Within r²SCAN, Zr5Ge3Te (Cmcm) is found to have a formation enthalpy of -0.87 eV atom⁻¹. ThCr2Si2-type ScCo2Si2 was studied in r²SCAN, where its formation enthalpy equals -0.72 eV atom⁻¹. Sc14Sn3N13 (R-3m) was studied in r²SCAN+rVV10, where its formation enthalpy equals -1.99 eV atom⁻¹. Be9C3N2 (I-4m2) was studied in r²SCAN, where its formation enthalpy equals -0.55 eV atom⁻¹. Ag24(NO4)(AsO4)7 (I23) was studied in HSE, where its formation enthalpy equals -0.58 eV atom⁻¹. Within r²SCAN, Ti8Si3N10 (R3m) is found to have a formation enthalpy of -1.62 eV atom⁻¹. Within r²SCAN, MoNiP6 (C2/m) is found to have a formation enthalpy of -0.20 eV atom⁻¹. Sc2Sn3Br12 (Ia-3d) was studied in r²SCAN+rVV10, where its formation enthalpy equals -1.33 eV atom⁻¹. Pd6AsS (P21/c) was studied in HSE, where its formation enthalpy equals -0.41 eV atom⁻¹. InSbO4 (indium antimonate) (I41md) was studied in r²SCAN, where its formation enthalpy equals -1.68 eV atom⁻¹. Within r²SCAN, La3Ga3Al2O12 (Ia-3d) is found to have a formation enthalpy of -3.04 eV atom⁻¹. Within r²SCAN, KTa10Nb4S4 (P4/mmm) is found to have a formation enthalpy of -0.55 eV atom⁻¹.